With OFR2, we obtain for Mg2Au3Bi (P4/mmm, no. 123) (remark: doubtful: it includes the strain energy of another functional's geometry) a formation energy of -0.35 eV per atom.

Calculations on Au2Bi3 (P63/mmc, no. 194) with hybrid DFT (HSE06) (remark: doubtful: it includes the strain energy of another functional's geometry) yield a formation energy of -0.01 eV per atom.

With SevenNet-0 (machine-learned potential), we obtain for Ga2AlAsP2 (C2, no. 5) a formation energy of 0.00 eV per atom.

Calculations on La3Ni3Ge2 (Cmcm, no. 63) with BEEF-vdW (remark: doubtful: it includes the strain energy of another functional's geometry) yield a formation energy of -0.57 eV per atom.

With SevenNet-l3i5 (machine-learned potential), we obtain for ordered Hf0.75Zr0.25C (P4/mmm, no. 123) a formation energy of -0.97 eV per atom.

Calculations on ordered Si3.5Ge1.5C2 (R3, no. 146) with hybrid DFT (HSE06) yield a formation energy of 0.16 eV per atom.

Calculations on Hf4Zr8AgAu3 (I4/mmm) with SCAN+rVV10 (remark: doubtful: it includes the strain energy of another functional's geometry) yield a formation energy of -0.35 eV per atom.

Calculations on Fe2Pd8Al (C2/m) with MACE-MPA-0 (machine-learned potential) yield a formation energy of -0.27 eV per atom.

With DFT-PBEsol, we obtain for CaZnPtGe2 (I-4m2, no. 119) a formation energy of -0.59 eV per atom.

With RPA@r2SCAN, we obtain for A15 Mo3Pt (Pm-3n) a formation energy of -0.11 eV per atom.

With MACE-MPA-0 (machine-learned potential), we obtain for Ti2V2Mn (I4/mmm, no. 139) a formation energy of -0.12 eV per atom.

With DFT (LDA), we obtain for ScBi2InO6 (R3, no. 146) (remark: doubtful: it includes the strain energy of another functional's geometry) a formation energy of -2.04 eV per atom.